DFT results

With r²SCAN, we obtain for the (111) facet of B2 AlRu (terminated by half a plane of Ru over Al) a surface energy per unit area of 2.88 J/m².
Calculations on W on Nb's site in ferroelectric LiNbO3 (R3c) with HSE06 yield a photoluminescence linewidth at 300 K for recombination of a valence-band hole with the defect in charge state 0 of 0.72 eV.